Calculated properties

dysprosium neptunium oxide Dy$_3$NpO$_8$ (space group I4/mmm, tetragonal) / HSE06 (remark: 4f levels left out) / theoretical smallest valence-to-conduction band separation at the same k-point: 2.13 eV
lithium bismuth selenide Li$_7$BiSe$_2$ (space group Immm, orthorhombic) / HSE06 / theoretical smallest valence-to-conduction band separation at the same k-point: 1.52 eV / theoretical band gap with SOC: 1.39 eV